r2SCAN+rVV10 run on magnesium germanium nitride (I-42d), temperature: 300, grain: 20 finished: κL,c(300 K) from DFT (r2SCAN) + phonon BTE = 72.48 W m⁻¹ K⁻¹
r2SCAN run on CuAu-ordered GaAlN₂ (P-4m2), temperature: 300 finished: κL,c(300 K) from DFT (r2SCAN) + phonon BTE = 118.53 W m⁻¹ K⁻¹, r2SCAN gain in phonon thermal conductivity at 300 K with all elements monoisotopic = 6.6 %